Calculations on triclinic HfTiS2Se2 [P1] with r²SCAN+D3(BJ) yield a unit-cell parameter a of 3.587 Å, a unit-cell parameter b of 6.216 Å, a lattice parameter c of 6.958 Å, a density ρ of 5.594 g/cm3, a mean distance to the closest neighbouring atom of 2.478 Å and an avg. distance from Ti to its 6 NNs of 2.510 Å.

With DFT-r2SCAN, we obtain for monoclinic Mg2BeS3 [Cc] a unit-cell parameter a of 6.578 Å, a unit-cell parameter b of 11.56 Å, a lattice parameter c of 6.509 Å, a density ρ of 2.172 g/cm3, a mean distance to the closest neighbouring atom of 2.233 Å and a conventional unit cell angle β of 108.1 degrees.

Calculations on Cs2TiF6 [P-3m1] with DFT-r2SCAN yield a unit-cell parameter a of 6.206 Å, a lattice parameter c of 4.954 Å, a density ρ of 4.298 g/cm3 and a mean distance to the closest neighbouring atom of 2.163 Å. When Cs2TiF6 (P-3m1) is measured, a = 6.15, c = 4.96 Å (hexagonal, X-ray diffraction) and the density is 4.1 g/cm³.

Calculations on orthorhombic BaSrCaFeO5 [Imm2] with DFT-PBEsol yield a unit-cell parameter a of 3.773 Å, a unit-cell parameter b of 5.776 Å, a lattice parameter c of 11.16 Å, a density ρ of 5.472 g/cm3, a mean distance to the closest neighbouring atom of 2.110 Å and a smallest first-neighbour distance of barium of 2.790 Å.